First-principles data

At the HSE06 level, migration of the nitrogen interstitial in zinc-blende aluminum arsenide in F-43m (neutral, unpaired electrons: 1) shows a migration barrier in all three dimensions of 1.81 eV.
According to r2SCAN, migration of the fluorine interstitial in zinc-blende gallium phosphide (-1 charge state) (remark: not checked against measurements) has a migration energy for three-dimensional diffusion of 1.11 eV.
According to RPA+ on r²SCAN's orbitals, diffusion of silicon-site arsenic via silicon vacancies in 3C-silicon carbide (+1 charge state) (remark: In r2SCAN the search met a form with two or more host atoms on other elements' sites, 2.7 eV under the path's top; The program warned of excitonic_instability at the lowest form or on the highest hop, so an electronic state may not be the lowest; At the highest saddle the closed shell isn't the lowest electronic state; If the spin changes on the way, to 2 unpaired electrons, the barrier in r2SCAN could be as low as 5.59 eV; If the spin changes on the way, to 2 unpaired electrons, the barrier in HSE06 could be as low as 6.25 eV; r2SCAN's gap at that k-point is only 0.30 eV in one structure, and the RPA is unsure at small gaps; this method missed its lab check) has a migration energy for three-dimensional diffusion of 6.54 eV.
According to RPA+ on HSE06's orbitals, diffusion of gallium-site tin via gallium vacancies in zinc-blende gallium arsenide (-2 charge state) (remark: this method missed its lab check) has a migration energy for three-dimensional diffusion of 2.17 eV.